Simulation summary

a free-standing (011) film of 8 cation layers cut from polar orthorhombic (Pca21) HfO2, polar axis c, with 2 × (OH⁻ added on the positive face and H⁺ added on the negative face) per 37 Å² cell by PBEsol on r2SCAN+rVV10 geometries (remark: not checked against measurements; includes the effect of the field from its faces' net charge; it may have no barrier to the lower form; rough, as the bare film leaves this phase; only metastable) -> reaction energy relative to the bare film per pair of charges added to the surfaces, with uptake of H₂O (negative if favorable) -0.741 eV
vacuum-separated Hf₀.₅Zr₀.₅O₂ (001) slab containing 6 cation planes and constructed from the non-centrosymmetric orthorhombic structure (space group Pca2_1), polar axis c, Hf and Zr in alternate planes, with 3 H2O taken up on each face per 26 Å² cell, faces named by its polarization as cut by r2SCAN on r2SCAN+rVV10 geometries (remark: the same calculation in r2SCAN+rVV10 missed its lab check; the film left that phase as it relaxed, and what it became depends on the search; rough, as the bare film leaves this phase) -> reaction energy per H₂O taken up by the bare film (negative if exothermic) -1.078 eV
vacuum-separated ZrO₂ (010) slab containing 2 cation planes and constructed from the non-centrosymmetric orthorhombic structure (space group Pca2_1), polar axis c, with 2 × (O replaced by 2 F) on each face per 27 Å² cell by r2SCAN on r2SCAN+rVV10 geometries (remark: not checked against measurements; the film left that phase as it relaxed, and what it became depends on the search; rough, as the bare film leaves this phase) -> total-energy change per oxygen atom of the bare film replaced by 2 F, with uptake of HF and release of H₂O (exothermic if negative) -2.411 eV